Simulation summary

At the r2SCAN+D4 level, CsRbAgCl7 (I-4m2) shows a highest Gamma-point phonon wavenumber of the calculated cell of 355.6 cm^-1.
At the HSE06 level, zincblende SiGe (F-43m) shows a calculated band gap of 1.13 eV. Experimentally, Si0.5Ge0.5 (alloy, amorphous) has an optical gap of 1.43 eV (film, hydrogenated a-Si,Ge:H, about 50 at.% Ge, magnetron sputtered, Tauc plot).